First-principles data

At the HSE06 on r²SCAN geometries level, an In atom (bonded to 5 O; to 4 O without the defect; 3.81 Å from the defect) at an O vacancy (charge +2; the missing O was bonded to 4 In; nearest metals In at 1.8 Å, In at 2.4 Å, In at 2.9 Å, In at 3.0 Å and Zn at 3.2 Å) in In-Zn-O in the amorphous phase (In:Zn at. ratio 5:1) (remark: such values missed their lab check, which had only other elements; a learned potential made the glass) shows a ¹¹⁵In quadrupole coupling C_Q (eQV_zz/h) of 255 MHz.
According to LAK on r²SCAN geometries, an In atom (bonded to 6 O; 2.20 Å from the defect) at an O vacancy (charge +2; the missing O was bonded to 2 In and 2 Zn; nearest metals In at 2.2 Å, Zn at 2.2 Å, In at 2.3 Å, Zn at 2.8 Å and Zn at 3.4 Å) in amorphous In-Zn oxide (In:Zn = 1:2) (remark: such values missed their lab check, which had only other elements; a learned potential made the glass) has a ¹¹⁵In quadrupole coupling C_Q (eQV_zz/h) of 165 MHz.
At the LAK on r²SCAN geometries level, an In atom (bonded to 5 O; 3.42 Å from the defect) at interstitial H (charge +1; as a hydroxyl; nearest metals Ga at 2.4 Å, Zn at 2.7 Å, In at 2.7 Å, Ga at 2.8 Å and In at 3.2 Å) in amorphous In-Ga-Zn oxide (In:Ga:Zn = 3:2:1) (remark: such values missed their lab check, which had only other elements; a learned potential made the glass) shows a ¹¹⁵In quadrupole coupling C_Q (eQV_zz/h) of -294 MHz.
According to HSE06 on r²SCAN geometries, an In atom (bonded to 6 O at 2.06 to 2.31 Å) in amorphous In-Ga-Zn-O (In:Ga:Zn = 2:1:3) (defect-free quenched configuration #6) (remark: such values missed their lab check, which had only other elements; a learned potential made the glass) has a ¹¹⁵In quadrupole coupling C_Q (eQV_zz/h) of -174 MHz.
According to LAK on r²SCAN geometries, an In atom (bonded to 5 O; to 6 O without the defect; 3.75 Å from the defect) at an O vacancy (charge +2; the missing O was bonded to 3 In; nearest metals In at 2.3 Å, In at 2.3 Å, In at 2.6 Å, In at 3.0 Å and In at 3.5 Å) in non-crystalline In2O3 (remark: such values missed their lab check, which had only other elements; a learned potential made the glass; includes a lasting rearrangement of the glass) has a ¹¹⁵In quadrupole coupling C_Q (eQV_zz/h) of 287 MHz.
At the r²SCAN level, an In atom (bonded to 5 O and 1 H; to 6 O without the defect; 2.13 Å from the defect) at an O vacancy holding one H (charge -1; as H on metal; the missing O was bonded to 2 In, 1 Ga and 1 Zn; nearest metals In at 2.1 Å, Zn at 2.1 Å, Ga at 2.3 Å, In at 2.9 Å and Ga at 3.4 Å) in amorphous In-Ga-Zn-O (In:Ga:Zn = 2:3:1) (remark: such values missed their lab check, which had only other elements; a learned potential made the glass; it may ionize in a larger cell; metals trap two of the electrons, and in HSE06 such forms are almost never as stable as charge +1) shows a ¹¹⁵In quadrupole coupling C_Q (eQV_zz/h) of 334 MHz and an asymmetry parameter η of the electric field gradient tensor of 0.66.
At the r²SCAN level, an In atom (bonded to 6 O at 2.05 to 2.62 Å) in amorphous In-Ga oxide (In:Ga = 3:1) (defect-free, quenched sample 5) (remark: such values missed their lab check, which had only other elements; a learned potential made the glass; the sign means little, as η is near 1) shows a ¹¹⁵In quadrupole coupling C_Q (eQV_zz/h) of 284 MHz and an asymmetry parameter η of the electric field gradient tensor of 0.97.
At the r²SCAN level, an In atom (with a share of the trapped electrons; neighbours O at 2.08, 2.14, 2.31 and 2.39 Å; nearest metal Zn at 2.51 Å; 3.5 Å from the defect) at interstitial H (charge -1; as a hydroxyl; nearest metals Zn at 2.5 Å, In at 2.6 Å, In at 2.8 Å, Zn at 2.8 Å and In at 3.5 Å) in In-Zn-O in the amorphous phase (In:Zn at. ratio 1:1) (remark: such values missed their lab check, which had only other elements; a learned potential made the glass; it may ionize in a larger cell; metals trap two of the electrons, and in HSE06 such forms are almost never as stable as charge +1; includes a lasting rearrangement of the glass) shows a ¹¹⁵In quadrupole coupling C_Q (eQV_zz/h) of -379 MHz and an asymmetry parameter η of the electric field gradient tensor of 0.24.
According to HSE06 on r²SCAN geometries, an In atom (bonded to 6 O; to 5 O without the defect; 3.31 Å from the defect) at an O vacancy with one H 3.4 Å away (charge -1; as H on metal; the missing O was bonded to 2 In, 1 Ga and 1 Zn; the metals nearest to the vacant site are In at 1.9 Å, In at 1.9 Å, In at 2.5 Å, Zn at 2.5 Å and Ga at 3.3 Å) in amorphous In-Ga-Zn-O (In:Ga:Zn = 3:1:1) (remark: such values missed their lab check, which had only other elements; a learned potential made the glass; metals trap two of the electrons, and in HSE06 such forms are almost never as stable as charge +1) has a ¹¹⁵In quadrupole coupling C_Q (eQV_zz/h) of -132 MHz.
According to LAK on r²SCAN geometries, an In atom (bonded to 4 O and 1 H; to 5 O without the defect; 2.21 Å from the defect) at an O vacancy holding one H (charge +1; as H on metal; the missing O was bonded to 4 In and 1 Zn; nearest metals Zn at 2.1 Å, In at 2.3 Å, In at 2.3 Å, In at 2.5 Å and In at 2.7 Å) in amorphous In-Zn oxide (In:Zn = 2:1) (remark: such values missed their lab check, which had only other elements; a learned potential made the glass) has a ¹¹⁵In quadrupole coupling C_Q (eQV_zz/h) of 181 MHz.
At the r²SCAN level, an In atom (bonded to 5 O at 2.06 to 2.20 Å) in amorphous In-Ga-Zn-O (In:Ga:Zn = 4:1:1) (defect-free quenched configuration #6) (remark: such values missed their lab check, which had only other elements; a learned potential made the glass; the sign means little, as η is near 1) shows a ¹¹⁵In quadrupole coupling C_Q (eQV_zz/h) of 83 MHz and an asymmetry parameter η of the electric field gradient tensor of 0.94.
According to HSE06 on r²SCAN geometries, an In atom (bonded to 6 O at 2.11 to 2.22 Å) in In-Ga-O in the amorphous phase (In:Ga at. ratio 2:1) (defect-free quenched configuration #3) (remark: such values missed their lab check, which had only other elements; a learned potential made the glass) has a ¹¹⁵In quadrupole coupling C_Q (eQV_zz/h) of 129 MHz.
At the r²SCAN level, an In atom (bonded to 6 O; to 5 O without the defect; 2.67 Å from the defect) at two interstitial H from a split H2 (charge 0; as one H on metal and a hydroxyl; the metals nearest to either H are In at 1.8 Å, Ga at 2.3 Å, In at 2.7 Å, In at 2.7 Å and In at 2.8 Å) in In-Ga-O in the amorphous phase (In:Ga at. ratio 1:1) (remark: such values missed their lab check, which had only other elements; a learned potential made the glass) shows a ¹¹⁵In quadrupole coupling C_Q (eQV_zz/h) of -276 MHz and an asymmetry parameter η of the electric field gradient tensor of 0.59.
At the HSE06 on r²SCAN geometries level, an In atom (bonded to 5 O at 2.11 to 2.24 Å) in amorphous In-Ga oxide (In:Ga = 1:2) (defect-free, quenched sample 7) (remark: such values missed their lab check, which had only other elements; a learned potential made the glass) shows a ¹¹⁵In quadrupole coupling C_Q (eQV_zz/h) of -222 MHz.
According to r²SCAN, an In atom (bonded to 5 O and 1 H; to 5 O without the defect; 2.01 Å from the defect) at interstitial H (charge -1; as H on metal; nearest metals Zn at 1.6 Å, Zn at 1.9 Å, In at 2.0 Å, Zn at 2.2 Å and In at 3.4 Å) in amorphous In-Ga-Zn-O (In:Ga:Zn = 5:1:6) (remark: such values missed their lab check, which had only other elements; a learned potential made the glass; usually not the lowest form at this charge) has a ¹¹⁵In quadrupole coupling C_Q (eQV_zz/h) of 173 MHz and an asymmetry parameter η of the electric field gradient tensor of 0.53.
At the LAK on r²SCAN geometries level, an In atom (neighbours O at 2.08, 2.11, 2.12, 2.13 and 2.17 Å; nearest metal Zn at 2.96 Å; 2.32 Å from the defect) at an O vacancy (charge +2; the missing O was bonded to 2 In and 1 Ga; nearest metals In at 2.0 Å, In at 2.3 Å, Ga at 2.5 Å, In at 3.1 Å and In at 3.4 Å) in amorphous In-Ga-Zn-O (In:Ga:Zn = 2:1:1) (remark: such values missed their lab check, which had only other elements; a learned potential made the glass; includes a lasting rearrangement of the glass) shows a ¹¹⁵In quadrupole coupling C_Q (eQV_zz/h) of 254 MHz and an asymmetry parameter η of the electric field gradient tensor of 0.62.